Computed values

crystal, space group, method, density ρ [g/cm^3], energy above the lowest-energy combination of other phases [meV atom⁻¹], E_coh per atom [eV atom⁻¹], D(EF) [per eV per atom]
In4As3S, I-42m, r²SCAN+rVV10, 5.19, 112, 3.19, 0.25